Calculated properties

* MoTi3Si3Ge (Pm, no. 6): DFT (PBE) DOS within ~0.2 eV of EF 0.571 states/eV per atom
* Sr2SO (P4/mmm, no. 123): DFT (PBEsol) volume per atom 22.3 Å^3/atom
* Mo3WO12 (Pm, no. 6), biaxial ε∥ = -0.5%, (001) plane: HSE06@PBE calculated band gap 2.83 eV
* γ-CuTi-type AgTi: DFT (PBEsol) DOS within ~0.2 eV of EF 0.487 states/eV per atom, mean carrier speed at the Fermi energy 3.666 10⁵ m/s
* HgPb2SeTe2 (P-3m1, no. 164): DFT (PBEsol) (remark: doubtful) DOS within ~0.2 eV of EF 0.105 states/eV per atom
* MnMg3O4 (C2/m, no. 12), uniaxial [001] strain of +1.5%: LDA+U magnetization M 0.00 μB per atom
* rutile-type tungsten(IV) oxide: rev-vdW-DF2 DOS within ~0.2 eV of EF 0.310 states/eV per atom, Hill shear modulus 150.9 GPa, Hill Young's modulus EH 387.6 GPa, c11 433.9 GPa, c12 338.0 GPa, c13 161.3 GPa
* GaAl3P2Sb2 (P-4m2), +3% biaxial strain in the (001) plane: SevenNet-l3i5 (machine-learned potential) ΔE vs. the undeformed cell 11.27 meV atom⁻¹, average of the two in-plane principal stresses (tension taken as positive) 2.374 GPa
* In2NAs (P-4m2): DFT (r2SCAN) Debye temperature ΘD from the average sound velocity 275.0 K
* Al5In2AsSb4P2 (Cm, no. 8), uniaxial [100] strain of +1%: DFT (PBEsol) calculated band gap 0.44 eV
* Fe11TiGd (Imm2, no. 44): PBE+U heat of formation -0.07 eV/atom
* RhFe3N (Pm-3m, no. 221), biaxial ε∥ = +0.8%, (111) plane: MACE-MPA-0 (machine-learned potential) ΔE vs. the undeformed cell 1.277 meV atom⁻¹, average of the two in-plane principal stresses (tension taken as positive) 2.225 GPa
* Ti3TaSi4 (Pmmm, no. 47): optB88-vdW DOS within ~0.2 eV of EF 0.578 states/eV per atom
* NbBiBr8 (C2/m, no. 12): DFT-LDA calculated smallest direct gap 0.408 eV
* Pb2ZrNbO6 (Pmm2): DFT (PBE) heat of formation -2.23 eV/atom
* ScAlO3 (C2/c): DFT (PBEsol) harmonic mean of the directional hole effective masses 0.916 mₑ